We ran RPBE on Hf impurity at the (101̄1) symmetric tilt boundary with [12̄10] tilt axis in hexagonal close-packed Ru (1 solute atom per 0.66 nm²) (remark: the same calculation in r2SCAN missed its lab check) and found that its segregation energy from a substitutional site in bulk Ru (negative if bound) (most stable site) is -0.50 eV.